Calculated properties

Formula	Case	Theory	Remark	E_vert(-1→-2) referenced to the valence band maximum [eV]	Ec − E_vert(-1→-2) [eV]	E_vert(-2→-1) referenced to the valence band maximum [eV]	Ec − E_vert(-2→-1) [eV]	E_vert(-3→-2) referenced to the valence band maximum [eV]	Ec − E_vert(-3→-2) [eV]
amorphous SiN1.333	Ni replacing Si (Ni_Si), mean over sites	HSE06 hybrid DFT	this method missed its lab check in oxides; a learned potential made the glass	2.41	1.80	1.00	3.31	2.51	1.65